Simulation summary

Calculations on the bcc W(110) / 7 B atoms per nm² / bcc W(110) junction (listed from the bottom up, close-packed rows parallel) with PBEsol + Landauer transport (remark: the same calculation in r2SCAN missed its lab check on sharp joins of pure metals; an idealized interface) yield a specific resistance of 0.474 fΩ m², a mean electron reflection probability of 29.7 % and a ballistic Landauer conductance per unit area of 0.6263 ×10¹⁵ S/m². Calculations on the (203)[010] symmetric tilt grain boundary in C11b WSi2 with PBEsol + SOC + Landauer transport (remark: the same calculation in r2SCAN missed its lab check on pure metals' clean boundaries; a lower structure may exist; sensitive to the cell, as the crystal has few channels) yield a specific resistance of 10.1 fΩ m², a mean electron reflection probability of 61.5 % and a ballistic Landauer conductance per unit area of 0.06084 ×10¹⁵ S/m². With PBEsol + Landauer transport, we obtain for the Ni-on-Al point defect in the 52.2° asymmetric (3 -4 0)//(2 -11 10) Σ75 grain boundary of NiAl (CsCl structure) (most favorable arrangement found at an antisite density of 6.5 nm⁻²) (remark: the same calculation in r2SCAN missed its lab check on pure metals' clean boundaries; a lower structure may exist; may depend on the cell's size; may not be converged) a specific resistance of 0.841 fΩ m², an average reflection probability R for electrons incident from the (3 -4 0) grain of 46.3 %, an average reflection probability R for electrons incident from the (2 -11 10) grain of 46.7 % and a ballistic Landauer conductance per unit area of 0.5530 ×10¹⁵ S/m². With r2SCAN + Landauer transport, we obtain for the interface of fcc Ir and C11b MoSi2 with Ir(111) ∥ MoSi2(110) (layers bottom-up, 3:1 surface cells, max. strain 2.2%, close-packed directions parallel) (remark: this method missed its lab check on sharp joins of pure metals; an idealized interface; sensitive to the cell, as the crystal has few channels) a specific resistance of 13.2 fΩ m², an average electron reflection coefficient, incident from the bottom Ir of 97.1 %, an averaged electron reflection probability from the overlying MoSi2 side of 51.5 % and a ballistic Landauer conductance per unit area of 0.05612 ×10¹⁵ S/m². Calculations on the fcc Cu(111) / 1 atomic plane of bcc Mo(110) / fcc Cu(111) junction (layers named in order from the bottom, domain matching 10:8:10 in surface cells, strain within 1.1%, close-packed rows offset in azimuth by 6° then 6° relative to the preceding layer, two leads crystallographically aligned) with PBEsol + Landauer transport (remark: the same calculation in r2SCAN missed its lab check on sharp joins of pure metals; an idealized interface) yield a specific resistance of 0.572 fΩ m², a mean electron reflection probability of 38.8 % and a ballistic Landauer conductance per unit area of 0.6786 ×10¹⁵ S/m². Calculations on the Σ85 (11 7 0)[001] symmetric tilt grain boundary in bcc Mo with LAK + Landauer transport (remark: the same calculation in r2SCAN missed its lab check) yield a specific resistance of 0.838 fΩ m², a mean electron reflection probability of 49.1 % and a ballistic Landauer conductance per unit area of 0.5856 ×10¹⁵ S/m². Calculations on the Σ11 (113)[1-10] symmetric tilt grain boundary in rock-salt TaC with PBEsol + SOC + Landauer transport (remark: the same calculation in r2SCAN missed its lab check on pure metals' clean boundaries) yield a specific resistance of 0.922 fΩ m², a mean electron reflection probability of 49.5 % and a ballistic Landauer conductance per unit area of 0.5366 ×10¹⁵ S/m². Calculations on the fcc Rh(001) / 3.5 O atoms per nm² / fcc Rh(001) junction (listed from the bottom up, close-packed rows parallel) with r2SCAN + Landauer transport (remark: this method missed its lab check on sharp joins of pure metals; an idealized interface) yield a specific resistance of 0.150 fΩ m², a mean electron reflection probability of 26.2 % and a ballistic Landauer conductance per unit area of 1.747 ×10¹⁵ S/m². Calculations on the Σ11 (332)/[1-10] symmetrical tilt grain boundary in fcc iridium with PBEsol + Landauer transport (remark: the same calculation in r2SCAN missed its lab check) yield a specific resistance of 0.478 fΩ m², a mean electron reflection probability of 48.2 % and a ballistic Landauer conductance per unit area of 1.007 ×10¹⁵ S/m². With PBEsol + Landauer transport, we obtain for the Σ99 (771)[1-10] symmetric tilt grain boundary in fcc Al (remark: the same calculation in r2SCAN missed its lab check) a specific resistance of 0.232 fΩ m², a mean electron reflection probability of 25.2 % and a ballistic Landauer conductance per unit area of 1.086 ×10¹⁵ S/m². With r2SCAN + Landauer transport, we obtain for the asymmetric 87° grain boundary (1 -1 4)/(-1 1 -1) in L10 TiAl (remark: this method missed its lab check on pure metals' clean boundaries; a form of nearly equal energy has another resistance; without spin, though a magnetic state lies lower; its electronic or magnetic state is unsure) a specific resistance of 1.76 fΩ m², an average reflection probability R for electrons incident from the (1 -1 4) grain of 56.7 %, an average reflection probability R for electrons incident from the (-1 1 -1) grain of 61.0 % and a ballistic Landauer conductance per unit area of 0.3339 ×10¹⁵ S/m². With PBEsol + Landauer transport, we obtain for the (113) twin boundary of C54-structured TiSi2 (a shortest, c longest) (remark: the same calculation in r2SCAN missed its lab check on pure metals' clean boundaries) a specific resistance of 1.65 fΩ m², a mean electron reflection probability of 49.7 % and a ballistic Landauer conductance per unit area of 0.3013 ×10¹⁵ S/m². With LAK + Landauer transport, we obtain for the (116)[1-10] symmetric tilt grain boundary in C11b MoSi2 (remark: the same calculation in r2SCAN missed its lab check on pure metals' clean boundaries; sensitive to the cell, as the crystal has few channels) a specific resistance of 3.93 fΩ m², a mean electron reflection probability of 31.8 % and a ballistic Landauer conductance per unit area of 0.08085 ×10¹⁵ S/m². With LAK + Landauer transport, we obtain for the fcc-Cu(111)/melt-quenched-W2N/fcc-Cu(111) stack with a barrier of about 10 Å (lowest-energy pick from 3 small samples, bottom up, close-packed rows parallel, leads twinned with respect to each other) (remark: the same calculation in r2SCAN missed its lab check on sharp joins of pure metals; a learned potential made the glass) a specific resistance of 2.72 fΩ m², a mean electron reflection probability of 75.2 % and a ballistic Landauer conductance per unit area of 0.2766 ×10¹⁵ S/m². With LAK + Landauer transport, we obtain for the Σ7 (321)[-111] symmetric tilt grain boundary in rock-salt TiN (remark: the same calculation in r2SCAN missed its lab check on pure metals' clean boundaries) a specific resistance of 1.06 fΩ m², a mean electron reflection probability of 57.5 % and a ballistic Landauer conductance per unit area of 0.5442 ×10¹⁵ S/m². With PBEsol + Landauer transport, we obtain for the Ir2Si-terminated MnP-type IrSi(101) / 7 atomic planes of N-terminated rock-salt TiN(111) / Ir2Si-terminated MnP-type IrSi(101) junction (listed from the bottom up, matched at 4:14:4 surface cells, strained by up to 1.5%, each crystal's close-packed rows turned from the last one's by 9° then 9°, the two leads aligned) (remark: the same calculation in r2SCAN missed its lab check on sharp joins of pure metals; an idealized interface; may not be converged) a specific resistance of 10.5 fΩ m², a mean electron reflection probability of 73.1 % and a ballistic Landauer conductance per unit area of 0.06992 ×10¹⁵ S/m². Calculations on CsCl-type RuAl(110) / 3.2 Cl atoms nm⁻² / CsCl-type RuAl(110) (lower layer first, close-packed rows parallel) with LAK + Landauer transport (remark: the same calculation in r2SCAN missed its lab check on sharp joins of pure metals; an idealized interface) yield a specific resistance of 0.895 fΩ m², a mean electron reflection probability of 54.8 % and a ballistic Landauer conductance per unit area of 0.6123 ×10¹⁵ S/m². With LAK + Landauer transport, we obtain for the asymmetric 22.6° grain boundary (13 -11 3)/(7 13 -9) (Σ13) in fluorite NiSi2 (remark: the same calculation in r2SCAN missed its lab check on pure metals' clean boundaries; a form of nearly equal energy has another resistance) a specific resistance of 3.17 fΩ m², an average reflection probability R for electrons incident from the (13 -11 3) grain of 62.5 %, an average reflection probability R for electrons incident from the (7 13 -9) grain of 63.3 % and a ballistic Landauer conductance per unit area of 0.1981 ×10¹⁵ S/m². With r2SCAN + Landauer transport, we obtain for the Σ7 (41-50) twin boundary in WC-type TaN (remark: this method missed its lab check on pure metals' clean boundaries; a lower structure may exist; sensitive to the cell, as the crystal has few channels) a specific resistance of 118 fΩ m², a mean electron reflection probability of 80.4 % and a ballistic Landauer conductance per unit area of 0.006829 ×10¹⁵ S/m². Calculations on the interface of fcc Cu and C11b Re2Al with Cu(111) ∥ Re2Al(103) (from bottom to top, interface supercell of 18:5 surface cells, strain no more than 1.5%, close-packed rows 3° off those of the crystal before) with LAK + Landauer transport (remark: the same calculation in r2SCAN missed its lab check on sharp joins of pure metals; an idealized interface) yield a specific resistance of 1.50 fΩ m², an average electron reflection coefficient, incident from the bottom Cu of 67.9 %, an averaged electron reflection probability from the overlying Re2Al side of 39.5 % and a ballistic Landauer conductance per unit area of 0.3570 ×10¹⁵ S/m². With r2SCAN + Landauer transport, we obtain for the bcc W(110)–fcc Cu(111) heterointerface (interfacial O, Γ = 15.1 atoms/nm²) (from bottom to top, interface supercell of 14:18 surface cells, strain no more than 1.3%, close-packed rows 6° off those of the crystal before) (remark: this method missed its lab check on sharp joins of pure metals; an idealized interface) a specific resistance of 6.08 fΩ m², an average electron reflection coefficient, incident from the bottom W of 82.6 %, a 1 − T̄ for electrons incident from the upper Cu (T̄ = mean transmission probability) of 87.5 % and a ballistic Landauer conductance per unit area of 0.1399 ×10¹⁵ S/m². With PBEsol + SOC + Landauer transport, we obtain for the CsCl-type IrAl Σ3 (44-5)/(-2-27)[1-10] asymmetric tilt boundary (remark: the same calculation in r2SCAN missed its lab check on pure metals' clean boundaries; may not be converged) a specific resistance of 10.2 fΩ m², an average reflection probability R for electrons incident from the (44-5) grain of 75.6 %, an average reflection probability R for electrons incident from the (-2-27) grain of 76.1 % and a ballistic Landauer conductance per unit area of 0.07467 ×10¹⁵ S/m². Calculations on the hcp Ru(0001)/12.3 Cl atoms per nm²/hcp Ru(0001) junction (lower layer first, close-packed rows parallel) with r2SCAN + Landauer transport (remark: this method missed its lab check on sharp joins of pure metals; an idealized interface; tunneling, so only an order of magnitude) yield a specific resistance of 254 fΩ m², a mean electron reflection probability of 99.8 % and a ballistic Landauer conductance per unit area of 0.003932 ×10¹⁵ S/m². Calculations on the Σ19 (532)[-111] symmetric tilt grain boundary in fcc Cu with r2SCAN + Landauer transport (remark: this method missed its lab check) yield a specific resistance of 0.162 fΩ m², a mean electron reflection probability of 15.5 % and a ballistic Landauer conductance per unit area of 0.9581 ×10¹⁵ S/m². With r2SCAN + Landauer transport, we obtain for the Σ17 (410)[001] symmetric tilt grain boundary in rock-salt ZrN (remark: this method missed its lab check on pure metals' clean boundaries; its magnetic state is unsure; may not be converged) a specific resistance of 1.24 fΩ m², a mean electron reflection probability of 57.1 % and a ballistic Landauer conductance per unit area of 0.4618 ×10¹⁵ S/m². With PBEsol + Landauer transport, we obtain for the fcc Cu(111) / one sheet of graphene / hcp Ru(0001) junction (bottom to top, 16:16:13 surface-cell match, max strain 1.8%, close-packed rows of each layer rotated 0° then 14° from the layer below, zigzag rows for the sheet) (remark: the same calculation in r2SCAN missed its lab check on sharp joins of pure metals; an idealized interface) a specific resistance of 3.36 fΩ m², an average electron reflection coefficient, incident from the bottom Cu of 78.4 %, a 1 − T̄ for electrons incident from the upper Ru (T̄ = mean transmission probability) of 85.4 % and a ballistic Landauer conductance per unit area of 0.2437 ×10¹⁵ S/m². With PBEsol + Landauer transport, we obtain for the fcc Cu(111) / 11 atomic planes of Ta-terminated WC-type TaN(0001) / fcc Cu(111) junction (layers named in order from the bottom, domain matching 4:3:4 in surface cells, strain within 0.4%, close-packed rows offset in azimuth by 30° then 30° relative to the preceding layer, two leads crystallographically aligned) (remark: the same calculation in r2SCAN missed its lab check on sharp joins of pure metals; an idealized interface; tunneling, so only an order of magnitude) a specific resistance of 1290 fΩ m², a mean electron reflection probability of 99.9 % and a ballistic Landauer conductance per unit area of 0.0007755 ×10¹⁵ S/m². With r2SCAN + Landauer transport, we obtain for the Os2Al3-type Ru2Al3 80° (5 1 2)/(1 -1 -10) asymmetric GB (remark: this method missed its lab check on pure metals' clean boundaries; a form of nearly equal energy has another resistance) a specific resistance of 3.44 fΩ m², an average reflection probability R for electrons incident from the (5 1 2) grain of 64.5 %, an average reflection probability R for electrons incident from the (1 -1 -10) grain of 55.3 % and a ballistic Landauer conductance per unit area of 0.1743 ×10¹⁵ S/m². With PBEsol + Landauer transport, we obtain for the Σ21 (4-21)[11-2] symmetric tilt grain boundary in rock-salt TiC (remark: the same calculation in r2SCAN missed its lab check on pure metals' clean boundaries) a specific resistance of 12.2 fΩ m², a mean electron reflection probability of 79.7 % and a ballistic Landauer conductance per unit area of 0.06512 ×10¹⁵ S/m². With r2SCAN + Landauer transport, we obtain for the Mo (bcc)/OsSi (CsCl prototype) junction with both layers (110)-oriented (from bottom to top, interface supercell of 11:6 surface cells, strain no more than 1.4%, close-packed rows 9° off those of the crystal before) (remark: this method missed its lab check on sharp joins of pure metals; an idealized interface) a specific resistance of 3.45 fΩ m², an average electron reflection coefficient, incident from the bottom Mo of 83.4 %, an averaged electron reflection probability from the overlying OsSi side of 53.0 % and a ballistic Landauer conductance per unit area of 0.1978 ×10¹⁵ S/m². With PBEsol + Landauer transport, we obtain for the hcp Ru(0001) / Sc-terminated CrB-type ScSi(010) junction (layers bottom-up, 9:4 surface cells, max. strain 2.1%, close-packed directions parallel) (remark: the same calculation in r2SCAN missed its lab check on sharp joins of pure metals; an idealized interface; a lower structure may exist) a specific resistance of 3.60 fΩ m², an average electron reflection coefficient, incident from the bottom Ru of 89.1 %, an averaged electron reflection probability from the overlying ScSi side of 42.7 % and a ballistic Landauer conductance per unit area of 0.1831 ×10¹⁵ S/m². With PBEsol + Landauer transport, we obtain for the L12 Al3Sc(111) / 4 atomic planes of hcp Ti(0001) / L12 Al3Sc(111) junction (listed from the bottom up, matched at 1:4:1 surface cells, strained by up to 1%, close-packed rows parallel, the two leads aligned) (remark: the same calculation in r2SCAN missed its lab check on sharp joins of pure metals; an idealized interface) a specific resistance of 4.98 fΩ m², a mean electron reflection probability of 73.3 % and a ballistic Landauer conductance per unit area of 0.1474 ×10¹⁵ S/m².